First-principles data

Task: estimate the r2SCAN+rVV10 result for CsNaCdSe2 [I-4m2].
Answer: energy of formation -1.16 eV per atom